Relaxed structures from a DFT study of MoF6 adsorbed on fluorinated bixbyite In2O3(111), with 3.4 bridging F per nm²

They can include metastable forms and reference structures, such as a clean host or a free molecule. Learned potentials proposed many of the starting structures, and made any amorphous part.

A slab (F18In48MoO66), relaxed in r2SCAN+rVV10 with the first 43 atoms held:
133
Lattice="14.3236 0 0 -7.1618 12.4046 0 0 0 30" pbc="T T F"
F 4.151 0.143 5.001
F 12.12 3.526 5
F 5.206 8.733 5
F -0.077 6.39 5.285
F 1.662 9.144 5.285
F -1.592 9.274 5.285
O 3.451 6.006 5.653
O -3.689 6.41 5.653
O 0.231 12.391 5.653
O 8.844 3.03 5.839
O 5.36 3.228 5.839
O 7.274 6.145 5.839
O 10.521 0.148 5.889
O 2.026 3.216 5.889
O 8.93 9.039 5.889
In -1.907 5.341 6.19
In 3.485 8.084 6.189
In -1.586 11.382 6.19
In 3.672 1.929 6.34
In 7.034 1.99 6.258
In 10.812 2.217 6.339
In 9.079 5.097 6.258
In 5.365 5.315 6.258
In 6.994 8.256 6.339
In -0.003 8.269 6.433
In 1.715 5.209 6.535
In -3.512 8.311 6.535
In 1.789 11.287 6.535
In 0.351 2.24 6.654
In -5.401 10.977 6.654
In 5.042 11.591 6.654
O 1.878 0.639 6.799
O 12.827 1.309 6.797
O 6.772 10.455 6.797
O -0.246 4.362 7.107
O 3.502 10.012 7.106
O -3.265 10.432 7.107
O 5.278 0.785 7.202
O 11.001 4.179 7.202
O 5.2 7.438 7.201
O -1.668 7.31 7.318
O 1.661 7.307 7.317
O -0.001 10.191 7.318
O 7.312 2.257 8.328
O 5.497 4.969 8.344
O 8.737 5.23 8.363
O 10.545 1.836 8.524
O 3.489 2.367 8.519
O 7.468 8.208 8.573
O 1.946 4.879 8.698
O -3.918 8.277 8.73
O 1.952 11.625 8.706
O 0.292 2.021 8.823
O -5.563 11.152 8.811
O 5.249 11.648 8.824
In 2.068 0.882 9.134
In 12.534 1.349 9.133
In 6.883 10.194 9.141
In 5.432 1.309 9.202
In 10.484 4.042 9.212
In 5.597 7.072 9.213
In 0.006 4.135 9.293
In 3.562 10.329 9.302
In -3.569 10.355 9.279
In 7.189 4.147 9.402
In 8.748 1.18 9.451
In 3.842 4.233 9.453
In 1.796 6.924 9.462
In -2.042 7.405 9.466
In 0.239 10.466 9.496
In 8.917 6.992 9.579
O -0.285 6.241 9.774
O 1.88 9.025 9.795
O -1.633 9.523 9.83
O 3.909 0.008 9.898
O -1.931 3.395 9.912
O 5.182 9.048 9.917
O 6.865 0.034 10.119
O 10.842 5.937 10.148
O 3.782 6.428 10.107
O 5.611 3.065 10.378
O 8.893 3.256 10.388
O 7.045 6.076 10.452
O 12.652 0.945 11.268
O 1.665 0.992 11.275
O 7.169 10.514 11.262
O 3.329 4.083 11.45
O -3.968 10.292 11.385
O 9.11 0.759 11.454
O 0.273 3.904 11.471
O 3.613 10.654 11.501
O 9.098 7.421 11.705
O 1.515 6.963 11.8
O -1.801 7.585 11.812
O 0.322 10.164 11.858
In -0.285 5.984 11.96
In 2.088 9.089 11.985
In 0.005 0.016 12.134
In -1.688 3.02 12.067
In 5.349 9.442 12.077
In -1.935 9.64 12.077
In -3.67 12.381 12.06
In 3.496 6.055 12.301
In -3.515 6.358 12.31
In 0.129 12.329 12.312
In 10.849 0.146 12.442
In 1.902 2.926 12.427
F 8.958 4.922 12.448
In 8.77 9.378 12.446
In 8.94 2.747 12.46
In 5.231 3.165 12.453
In 7.19 6.387 12.558
O -1.96 5.003 12.723
O 3.794 8.136 12.727
O -1.834 11.602 12.747
O 7.01 2.041 12.843
O 5.435 5.239 12.846
O 3.663 1.854 13.004
O 10.903 2.216 12.974
O 6.928 8.431 12.992
F 0.032 1.894 13.3
F -5.56 11.459 13.314
F 5.498 11.516 13.307
F -3.683 8.81 13.484
F 2.108 4.769 13.599
F 1.959 11.894 13.642
F 10.33 6.009 14.462
F 7.766 6.01 14.568
F 8.981 3.69 14.687
Mo 9.204 5.204 15.841
F 9.13 6.858 16.622
O 10.49 4.575 16.68
F 7.806 4.587 16.84
